First-principles data

Cd$_{5}$Hg$_{3}$Se$_{4}$Te$_{4}$ (space group Pm), Zn-on-Hg substitution (ZnHg) (site 1 of 3), 1-in-6 replacement; MACE-MPA-0 (machine-learned potential); ΔE$_{sub}$ -0.7 eV